Simulation summary

With r2SCAN, we obtain for Cd₃Mg₃S₂Se₄ (space group P3̄m1) a calculated min. direct gap of 1.340 eV.
With PBE0+SOC, we obtain for Mg4CdTe5 (space group R3m) a calculated min. direct gap of 2.928 eV.
With HISS, we obtain for Sc₂CuAgSe₄ (space group Cm) (at 6 gigapascals) a calculated min. direct gap of 1.989 eV.
Calculations on AlB₂P₂Sb (space group P3m1) (in the unit cell of GaB₂P₂Sb) with revTPSS yield a calculated min. direct gap of 0.617 eV.
With r2SCAN, we obtain for InSn₃C₃N (space group Pm) a calculated min. direct gap of 0.727 eV.
With HISS+SOC, we obtain for stannite Cu₂ZnSiTe₄ (space group I4̄2m) (biaxially strained by +2.4% in the (100) plane, cell otherwise fixed) a calculated min. direct gap of 1.172 eV, a strain energy per atom of 11.08 meV per atom and a mean biaxial stress (tension positive) of 2.628 GPa. Experiment gives unstrained Cu2ZnSiTe4 (stannite, I-42m) a band gap of 1.47 eV (300 K, direct).
With PBEsol, we obtain for SnSi₅C₆ (space group P3m1) (biaxially strained by -2.4% in the (0001) plane, cell otherwise fixed) a calculated min. direct gap of 2.182 eV.
Calculations on Cd4Zn2Se5Te (space group P3m1) (at 1.5 GPa) with r²SCAN+SOC (remark: doubtful: the gap is so narrow that the bands may be crossed or inverted) yield a calculated min. direct gap of 0.092 eV.